Q: What does HSE give for CdGeO3 (C2/c)?
A: The calculated direct band gap is 3.44 eV.